Computed values

With DFT-PBE, we obtain for tetragonal SnSi3Ge4 (I-42m) (sheared by +2.4% between the [001] and [110] axes) a strain energy Es of 2.465 meV per atom and a shear stress of 1.379 GPa.